| compound | symmetry | case | method | remark | result |
|---|---|---|---|---|---|
| alpha-quartz O$_{2}$Si | P3$_{2}$21 | vacancy-hafnium pair (VO–HfSi), net spin 0 μB at charge 0 and 1 μB at charge -1 | DFT-r2SCAN | the same atoms are lower as another defect; such values missed their lab check | free-to-bound emission linewidth at 0 K (hole capture in charge state -1) 0.60 eV |
| beta-N$_{4}$Si$_{3}$ | - | rhodium atom occupying a silicon lattice site (RhSi), net spin 0 μB at charge +1 and 1 μB at charge 0 | HISS | such values missed their lab check | 0 K emission peak width (FWHM) for capture of a CBM electron by the +1 charge state 0.54 eV |
| wurtzite GaN | P63mc | Si on N's site, net spin 1 μB at charge +2 and 2 μB at charge +1, in a metastable form at charge +2 | DD-r²SCAN | one charge is never the lowest (negative U); the same atoms are lower as another defect; such values missed their lab check | 0 K emission peak width (FWHM) for capture of a CBM electron by the +2 charge state 0.32 eV |
| 4H-CSi | - | titanium interstitial (Ti$_{\mathrm{i}}$), net spin 1 μB at charge +3 and 2 μB at charge +2 | DFT-r2SCAN | such values missed their lab check | 0 K emission peak width (FWHM) for capture of a CBM electron by the +3 charge state 0.39 eV |
| wurtzite ZnO | P63mc | Rh on Zn's site, net spin 1 μB at charge +2 and 2 μB at charge +1 | HISS | such values missed their lab check | 0 K emission peak width (FWHM) for capture of a CBM electron by the +2 charge state 0.55 eV |
| ordered Hf$_{0.5}$Zr$_{0.5}$O$_{2}$ | Pc | platinum atom occupying a hafnium lattice site (PtHf), net spin 0 μB at charge -2 and 1 μB at charge -3, in a metastable form at charge -2 | DFT-r2SCAN | it has rearranged away from the named sites; one charge is never the lowest (negative U); the host also self-traps holes; such values missed their lab check | free-to-bound emission linewidth at 0 K (hole capture in charge state -3) 0.49 eV |
| zinc-blende SiGe | F-43m | interstitial H, an ordered alloy, net spin 0 μB at charge +1 and 1 μB at charge 0, in a metastable form at charge 0 | HISS | one charge is never the lowest (negative U); such values missed their lab check | 0 K emission peak width (FWHM) for capture of a CBM electron by the +1 charge state 0.08 eV; free-to-bound emission linewidth at 0 K (hole capture in charge state 0) 0.13 eV |
| baddeleyite-type HfO$_{2}$ | - | ruthenium interstitial (Ru$_{\mathrm{i}}$), net spin 2 μB at charge +4 and 1 μB at charge +3 | HISS | an unsure charge correction; such values missed their lab check | 0 K emission peak width (FWHM) for capture of a CBM electron by the +4 charge state 0.54 eV |
| beta-Ga$_{2}$O$_{3}$ | - | carbon interstitial (C$_{\mathrm{i}}$), net spin 1 μB at charge +1 and 0 μB at charge 0, in a metastable form at charge +1 | DD-r²SCAN | one charge is never the lowest (negative U); the host also self-traps holes; such values missed their lab check | free-to-bound emission linewidth at 0 K (hole capture in charge state 0) 0.58 eV |
| AlN | - | calcium atom occupying an aluminum lattice site (CaAl), net spin 1 μB at charge 0 and 0 μB at charge -1 | DFT-HSE06 | such values missed their lab check | 0 K emission peak width (FWHM) for capture of a CBM electron by the 0 charge state 0.55 eV |
| Si | - | rhodium interstitial (Rh$_{\mathrm{i}}$), net spin 1 μB at charge 0 and 0 μB at charge -1 | DFT-r2SCAN | such values missed their lab check | free-to-bound emission linewidth at 0 K (hole capture in charge state -1) 0.08 eV |
| alpha-Al$_{2}$O$_{3}$ | - | carbon interstitial (C$_{\mathrm{i}}$), net spin 1 μB at charge +3 and 0 μB at charge +2 | DD-r²SCAN | the same atoms are lower as another defect; such values missed their lab check | 0 K emission peak width (FWHM) for capture of a CBM electron by the +3 charge state 0.73 eV |
| GaInO$_{4}$Zn | P2/m | nitrogen atom occupying an oxygen lattice site (NO), with its cations ordered, on the O site with 2 Ga + 2 Zn neighbours at a mean 2.03 Å, net spin 1 μB at charge 0 and 0 μB at charge -1 | DD-r²SCAN | such values missed their lab check | free-to-bound emission linewidth at 0 K (hole capture in charge state -1) 0.45 eV |
| baddeleyite (O$_{2}$Zr) | - | ruthenium atom occupying a zirconium lattice site (RuZr), net spin 1 μB at charge -1 and 0 μB at charge -2 | DD-r²SCAN | the host also self-traps holes; such values missed their lab check | free-to-bound emission linewidth at 0 K (hole capture in charge state -2) 0.53 eV |